DFT results

r²SCAN predicts that TaPdAu [Imm2] has a states at Fermi level with spin-orbit coupling of 0.43 per eV per atom.